Simulation summary

rhombohedral Ba$_{2}$AuO$_{2}$Br (R$\bar{3}$m, No. 166) by PET-OMAD-S (machine-learned potential) => bulk modulus 44 GPa
AuScS2 (R-3m) by DFT-PBEsol => bulk modulus 70 GPa
rhombohedral Sn$_{3}$Si$_{2}$ (R3m, No. 160) by GFN1-xTB (tight binding) => bulk modulus 64 GPa
SnSi3O8 (Cmmm) by DFT (r2SCAN) => bulk modulus 279 GPa
tetragonal Li$_{2}$TlPO$_{4}$ (I$\bar{4}$2m, No. 121) by GAM => bulk modulus 56 GPa
triclinic ZnGaAlSe$_{3}$Te (P1, No. 1) by DFT-PBEsol => bulk modulus 40 GPa
tetragonal Li$_{2}$HOCl (P4mm, No. 99) by rVV10 => bulk modulus 31 GPa
LuCo2B2 (Fddd) by DFT-PBEsol => bulk modulus 194 GPa
trigonal SrIrRhSe$_{6}$ (P312, No. 149) by MACE-MPA-0 (machine-learned potential) => bulk modulus 56 GPa
tetragonal Ba$_{3}$Fe$_{2}$S$_{6}$ (I4/mmm, No. 139) by DFT-PBEsol (remark: not the ground state) => bulk modulus 52 GPa
LaAgZnGa2 (I-4m2) by PET-OMat-S (machine-learned potential) => bulk modulus 70 GPa
cubic Cd$_{2}$Y (Fd$\bar{3}$m, No. 227) by MACE-MPA-0 (machine-learned potential) => bulk modulus 41 GPa
Ca2PtH4 (I4/mmm) by PET-OMAD-S (machine-learned potential) => bulk modulus 56 GPa
orthorhombic ZnLuNO (Pmma, No. 51) by SevenNet-l3i5 (machine-learned potential) => bulk modulus 123 GPa
CaHfN2 (R-3m) by DFT-PBEsol => bulk modulus 183 GPa
cubic La$_{2}$AgSi (Fm$\bar{3}$m, No. 225) by DFT-PBEsol => bulk modulus 65 GPa